DFT results

crystal, system, method, remark, result
self-trapped holes (a peroxide at charge +2) in amorphous In-Zn oxide (In:Zn = 1:2), "on atoms within a few Å of an O site at the top of the valence band, originally bonded to Zn at 1.87 Å, Zn at 1.90 Å, Zn at 1.92 Å", hybrid DFT (HSE06), "a learned potential made the glass; not checked against measurements, and a related check on crystals missed; a single hole may be bound too weakly; one site in one model", effective correlation energy U_eff -0.74 eV
N on O's site in amorphous In-Ga-Zn oxide (In:Ga:Zn = 3:2:1), "at an O site originally bonded to Ga at 1.91 Å, In at 2.17 Å, In at 2.21 Å, Zn at 2.24 Å", hybrid DFT (HSE06), "a learned potential made the glass; not checked against measurements, and a related check on crystals missed; a single hole may be bound too weakly; one site in one model", effective correlation energy U_eff 0.14 eV
self-trapped holes (a peroxide at charge +2) in amorphous InGaZnO4 of low density (4.75 g/cm³), "on atoms within a few Å of an O site at the top of the valence band, originally bonded to Zn at 1.92 Å, Zn at 1.94 Å, In at 2.12 Å", DD-PBE0, "a learned potential made the glass; not checked against measurements, and a related check on crystals missed; a single hole may be bound too weakly; one site in one model; includes a lasting rearrangement of the glass", effective correlation energy U_eff -0.62 eV
an O vacancy near the interface of amorphous Al2O3 on amorphous SiO2, "2.6 Å into the amorphous Al2O3 from interface 1, at a site bonded to 3 Al", HISS, one site in one model; a nearby site is lower; a lower state of another sort isn't counted; not converged with the cell's size; a lower structure may be missing; the same calculation in HSE06 missed its lab check, U_eff (q = +1) 1.17 eV
peroxide defect formed by hole self-trapping (charge state +2) in amorphous In-Ga-Zn-O (In:Ga:Zn = 3:1:1), "within a few Å of an O site at EV, initially d(O–Zn) = 1.87 Å, d(O–Ga) = 1.92 Å and d(O–In) = 2.03 Å", DD-PBE0, "a learned potential made the glass; not checked against measurements, and a related check on crystals missed; a single hole may be bound too weakly; one site in one model", effective correlation energy U_eff -0.24 eV
C dangling bond back-bonded to three Si atoms near the SiO2/4H-SiC(11-20) interface, "0.9 Å from interface 1, 4H-SiC side", HISS, one site in one model; the same calculation in HSE06 failed its lab check, U_eff (q = 0) 2.42 eV
interstitial O2 in amorphous Ga-Zn-O (Ga:Zn = 1:1), "site bordering a void, geometry at charge 0: spin-triplet O2, one O without metal bonds, the other with d(O–Zn) = 2.39 Å", DFT (r2SCAN), "a learned potential made the glass; not checked against measurements, and a related check on crystals missed; one site in one model", effective correlation energy U_eff 0.66 eV
an O vacancy near the interface of SiO2 on GaN(1-100), "0.7 Å into the amorphous SiO2 from interface 2, at a site bonded to 1 Ga + 1 Si", DFT (r2SCAN), one site in one model; not converged with the cell's size; the same calculation in HSE06 missed its lab check, U_eff (q = +1) -0.62 eV
O vacancy near the interface of SiO2-on-Si(001) (structure model 3), "layer: amorphous SiO2, distance from interface 1: 2.7 Å, bonded atoms: 2 Si", HISS, one site in one model; not converged with the cell's size; the same calculation in HSE06 missed its lab check, U_eff (q = +1) -3.23 eV
"STHs (O-O peroxide defect, q = +2) in a-In-Ga-O (In/Ga = 3/1)", "on atoms within a few Å of an O site at the VBM, initially bonded to Ga (1.90 Å), In (2.13 Å) and In (2.18 Å)", DD-PBE0, "a learned potential made the glass; not checked against measurements, and a related check on crystals missed; a single hole may be bound too weakly; one site in one model; includes a lasting rearrangement of the glass", effective correlation energy U_eff -0.66 eV
near-interface N vacancy in Si2N2O/Si(001), "layer: amorphous Si2N2O, distance from interface 2: 3.2 Å, bonded atoms: 3 Si", DFT (r2SCAN), one site in one model; the same calculation in HSE06 missed its lab check, U_eff (q = 0) -0.19 eV
substitutional nitrogen impurity (N_O) in an amorphous oxide of In and Zn in the atomic ratio 5:1, "O site, first coordination shell in the undefected structure: 2 Zn (1.86, 1.98 Å) + 1 In (2.04 Å)", DFT (r2SCAN), "a learned potential made the glass; not checked against measurements, and a related check on crystals missed; a single hole may be bound too weakly; one site in one model; in a larger cell the conduction band may take its electrons", effective correlation energy U_eff 0.98 eV
interstitial O near the interface of amorphous HfO2 on amorphous In3GaZn2O8, "1.8 Å into the amorphous In3GaZn2O8 from interface 1, bonded to 1 Hf + 1 In + 1 O at charge +2, bonded to 2 Hf + 1 Zn at charge -2", hybrid DFT (HSE06), one site in one model; its depth differs with its charge; this method missed its lab check, U_eff (q = +1) 0.72 eV; U_eff (q = 0) 1.76 eV; U_eff (q = -1) -0.79 eV
V_O near the orthorhombic Hf0.5Zr0.5O2(100)/amorphous SiO2 interface, "0.3 Å into the orthorhombic Hf0.5Zr0.5O2 from interface 2, at a site bonded to 1 Hf + 1 Si + 1 Zr", HISS, one site in one model; the same calculation in HSE06 missed its lab check, U_eff (q = -1) 0.44 eV
O vacancy near the monoclinic-HfO2(001)/amorphous-SiO2 interface, "1.7 Å from interface 2 on the m-HfO2 side, 3-fold Hf-coordinated site", DFT (r2SCAN), one site in one model; the same calculation in HSE06 missed its lab check, U_eff (q = 0) 1.30 eV; U_eff (q = -1) 0.08 eV
interstitial hydrogen near the interface between amorphous Al2O3 and the underlying amorphous InGa3Zn2O8, "depth of 0.6 Å in amorphous InGa3Zn2O8 from interface 1, 1 O neighbor(s) in charge state +1, 1 Zn neighbor(s) in charge state -1", HISS, one site in one model; its depth differs with its charge; the same calculation in HSE06 missed its lab check, U_eff (q = 0) -4.03 eV